Compound & System & Theory & Remark & Result \\
\hline
OH-terminated amorphous SiO2 (4.1 OH nm⁻²) & F atom (in a molecule with no bond to the surface; bonded to H; accepting an H bond from O, donating an H bond to O) of intact adsorbed HF, surface concentration Γ = 0.69 nm⁻² & HSE06 ΔSCF on r²SCAN+rVV10 geometries & not checked against measurements; one small patch, and a learned potential made the glass; the surface is metastable, as it has a lower form & F 1s XPS chemical shift referenced to the F atom bonded to H in the free HF molecule -1.69 eV \\
bare (-111) surface of monoclinic HfO2 & F atom (in F5Mo; bonded to Mo; one of 3 alike) of reacted MoF6 (split into F5Mo (on Hf and O) and F (on Hf)), surface concentration Γ = 0.76 nm⁻² & PBEsol ΔSCF on r²SCAN+rVV10 geometries & not checked against measurements; other products may be lower; less sure, as electrons probably drifted into a level that the hole pulls down & F 1s XPS chemical shift referenced to the F atom bonded to Mo in the free MoF6 molecule -2.79 eV \\
bare α-Al2O3(0001) & F atom (bonded to W, and to Al of the surface; F-W 2.22 Å, F-surface Al 1.75 Å) of intact adsorbed WF6, coverage 0.73 per nm² & PBEsol ΔSCF on r²SCAN+rVV10 geometries & not checked against measurements; partly dissociated, with a bond stretched by over 18%; at best metastable, as a reacted form is lower; a bond of the surface opens & F 1s XPS chemical shift referenced to the F atom bonded to W in the free WF6 molecule -2.11 eV \\